Simulation summary

| Formula | Space group | System | Method | Result |
|---|---|---|---|---|
| CaAg2SnS4 | I-42m | - | PBEsol+D3 | directionally averaged hole effective mass (harmonic mean) 0.557 mₑ |
| Ag12In3Sn | P4/mmm | - | PET-OMat-S (machine-learned potential) | ΔE_f 0.0 eV/atom |
| Ta2W6NbCr | Amm2 | - | MACE-MPA-0 (machine-learned potential) | modulus of rigidity (Hill average) 114.5 GPa; VRH Young's modulus 306.7 GPa; Hill-averaged Poisson ratio 0.339; isotropic aggregate V_P 5.342 km/s; v_t (polycrystal) 2.639 km/s; Debye characteristic temperature from elastic data 348.2 K |
| Pd5Cu3 | P4/mmm | applied [100]–[001] shear of +2.25% | r²SCAN+SOC | theoretical bandgap 0.0 eV |